HSE06 hybrid DFT predicts that Fe2SbTe in P-6m2 has a calculated energy gap of 0.00 eV.

revPBE+D3(BJ) gives In4SeS3 in P-3m1 (P-3m1 order with 17% unlike pairs) (remark: doubtful: it includes the strain energy of another functional's geometry) an energy relative to the P3m1 ordering of -0.009 meV atom⁻¹.

r2SCAN meta-GGA predicts that MgZnO2 (magnesium zinc oxide) in P-4m2 (-1.5% (001) biaxial strain) has a total (electronic + ionic) dielectric constant of 6.9.

DFT (PBEsol) predicts that LiAlO2 in P41212 (-0.8% biaxial strain in the (001) plane) has a strain component in the direction normal to (001) of 0.684 %.

r2SCAN+D4 gives CuHFCl in R3m (+1% (0001) biaxial strain) a strain energy of 0.993 meV atom⁻¹ and an average in-plane stress (σxx + σyy)/2 (tensile > 0) of 0.930 GPa.

PET-OMat-S+D3(BJ) (machine-learned potential) predicts that ScIn3N4 (scandium indium nitride) in Cm (+2.4% (001) biaxial strain) has a volume per atom of 15.7 A^3/atom.

DFT (PBEsol) gives Na2Be3S4 in P-6m2 (-1.2% biaxial strain in the (0001) plane) a calculated energy gap of 2.29 eV.

In the lab, MnP (Pnma) shows a saturation moment per atom of 0.65 μB (single crystal, 0 K). DFT (PBE) gives MnP in P63/mmc (remark: not the ground state) a magnetization M of 0.66 μB/atom.

DFT (PBE) gives InGaS3 (indium gallium sulfide) in R32 (remark: doubtful: it includes the strain energy of another functional's geometry) a ΔHf of -0.50 eV atom⁻¹.

Experimentally, Mg2Sn (Fm-3m) has a band gap of 0.33 eV (C1). PBE+D3 predicts that antifluorite Mg2Sn has a calculated energy gap of 0.00 eV.

DFT (PBEsol) predicts that W4TaN5 (tungsten tantalum nitride) in I4/m (at p = 3 GPa) has a volume per atom of 10.3 A^3/atom.

PET-MAD-S 1.6 (machine-learned potential) gives CdZn5STe5 in P3m1 a ΔHf of -0.60 eV atom⁻¹.

MACE-MPA-0 (machine-learned potential) predicts that CuGaBSe4 in I-4 has a volume per atom of 21.0 A^3/atom.

rVV10 gives WSn3Te8 (tungsten tin telluride) in P-6m2 (remark: without LO-TO splitting) a highest Γ-point phonon frequency of 172 cm⁻¹.

SevenNet-0 (machine-learned potential) gives CoNi4Si10 (cobalt nickel silicide) in R-3m an elastic stiffness c44 of 16.68 GPa.

DFT (PBE) predicts that HfNb intermetallic in P21/m (using the TaNb cell parameters) has an electronic density of states near the Fermi level (within about 0.2 eV) of 1.347 states/eV per atom and a ⟨vF⟩ of 3.234 10⁵ m/s.

HSE06@PBE gives MgCd2Te3 (magnesium cadmium telluride) in P3m1 (under uniaxial strain of -1.2% in the [11-20] direction) a calculated energy gap of 1.77 eV.

DFT (PBEsol) predicts that Li2Sn2C3 (lithium tin carbide) in R3m has a ΔHf of 0.87 eV atom⁻¹.

SevenNet-0 (machine-learned potential) predicts that HfZr2MoO8 in P-4m2 has a volume per atom of 11.2 A^3/atom.

DFT (PBEsol) predicts that a 2D slab of PbS (lead sulfide) has an electron affinity (EA) of 2.88 eV.

optB88-vdW predicts that Mo2SSe3 in P3m1 has a volume per atom of 20.8 A^3/atom.

PET-OMat-S (machine-learned potential) gives TaRuCoAl in P4mm a Voigt–Reuss–Hill shear modulus of 83.02 GPa, a modulus of elasticity (Hill average) of 218.8 GPa, an elastic stiffness c11 of 286.1 GPa, an elastic stiffness c12 of 164.8 GPa, an elastic stiffness c13 of 148.3 GPa and an elastic stiffness c33 of 301.8 GPa.

DFT (PBE) predicts that TiSnGe2O8 in Cmmm has a hole effective mass (harmonic mean over directions) of 1.630 m₀.

HSE06@PBE gives GeSi2O6 in C2 (under uniaxial strain of +2% in the [100] direction) a calculated energy gap of 6.42 eV.